At the ωB97M-V//ωB97X-D3(BJ) level, the gas-phase dissociative electron attachment e⁻ + GaH(OMe) → GaH⁻ + OCH3 (remark: not checked against measurements) shows a thermochemical threshold energy at 0 K of 2.16 eV.

At the PBE0-D3(BJ)//ωB97X-D3(BJ) level, the gas-phase dissociative ionization e⁻ + SiH(OMe)3 → SiH(OMe)2⁺ + OCH3 + 2 e⁻ (remark: not checked against measurements) shows a thermochemical threshold energy at 0 K of 11.35 eV.

According to ωB97M-V//ωB97X-D3(BJ), the gas-phase dissociative electron attachment e⁻ + WHCl4 → WHCl3 + Cl⁻ (remark: not checked against measurements) has a thermochemical threshold energy at 0 K of -0.78 eV.

At the B2GP-PLYP-D3(BJ)//ωB97X-D3(BJ) level, the gas-phase dissociative ionization e⁻ + SiMe(OH)3 → SiMe(OH)2⁺ + OH + 2 e⁻ (remark: not checked against measurements) shows a thermochemical threshold energy at 0 K of 12.04 eV.

At the r2SCAN-D4//ωB97X-D3(BJ) level, the gas-phase dissociative electron attachment e⁻ + GeMe2(SiH3) → GeMe2⁻ + SiH3 (remark: not checked against measurements) shows a thermochemical threshold energy at 0 K of 1.30 eV.

At the ωB97M-V//ωB97X-D3(BJ) level, the gas-phase dissociative ionization e⁻ + SiMeEt → SiEt⁺ + CH3 + 2 e⁻ (remark: not checked against measurements) shows a thermochemical threshold energy at 0 K of 9.81 eV.

According to B2GP-PLYP-D3(BJ)//ωB97X-D3(BJ), gas-phase CCl2⁺ production via e⁻ + C2HCl3 → CCl2⁺ + CHCl + 2e⁻ (parent molecule: trichloroethylene) (remark: this method's mean absolute error is over its lab check's limit; a ground state's spin is unsure) has a thermochemical threshold energy at 0 K of 14.93 eV.

According to B2GP-PLYP-D3(BJ)//ωB97X-D3(BJ), the gas-phase ion-pair formation e⁻ + RhBr(CO)3 → Rh(CO)3⁺ + Br⁻ + e⁻ (remark: not checked against measurements) has a thermochemical threshold energy at 0 K of 7.57 eV.

At the r2SCAN-D4//ωB97X-D3(BJ) level, the gas-phase dissociative ionization e⁻ + ZnH(NEt2) → Zn(NEt2)⁺ + H + 2 e⁻ (remark: not checked against measurements) shows a thermochemical threshold energy at 0 K of 10.42 eV.

At the CCSD(T)//ωB97X-D3(BJ) level, the gas-phase EI fragmentation OAc + e⁻ → [CH3CO]⁺ + O + 2e⁻ (parent molecule: the neutral radical of the acetato ligand) (remark: not checked against measurements) shows a thermochemical threshold energy at 0 K of 11.24 eV.

According to B2GP-PLYP-D3(BJ)//ωB97X-D3(BJ), the gas-phase dissociative ionization e⁻ + HfCp2(OMe) → HfCp(OMe)⁺ + Cp + 2 e⁻ (remark: not checked against measurements) has a thermochemical threshold energy at 0 K of 10.35 eV.

According to PBE0-D3(BJ)//ωB97X-D3(BJ), the gas-phase ion-pair formation e⁻ + Si(nBu)F3 → SiF3⁻ + nBu⁺ (rearranged) + e⁻ (remark: not checked against measurements) has a thermochemical threshold energy at 0 K of 8.80 eV.